Formula; System; Functional; Bond-breaking Sn···Cl distance [Å]; Sn-Cl Mayer bond order (breaking bond); Bond-breaking Ge···H distance [Å]; Ge-H Mayer bond order (breaking bond); r(Sn–H) for the bond being formed [Å]; Mayer bond order of the incipient Sn···H bond
transition structure for formation of SnHCl and GeH₃Cl via gas-phase ligand exchange of SnCl₂ with GeH₄; along the singlet reaction coordinate; ωB97X-D3(BJ); 2.57; 0.55; 1.89; 0.35; 1.86; 0.56